First-principles data

Calculations on MgLaInSiO6 in I-4, No. 82 with LAK (remark: doubtful: the cell and its end members may not have kept one structure) yield an E_mix (ref. MgLa2SiO6 and MgIn2SiO6, both I4/m) of 15.28 meV atom⁻¹.